DFT results

ZnKSb (space group P-6m2, No. 187), aluminum atom occupying a zinc lattice site, on 1 of 8 sublattice sites by DFT-HSE06 → calculated largest energy gap near the Fermi level 0.811 eV, calculated energy gap between occupied and unoccupied states 0.000 eV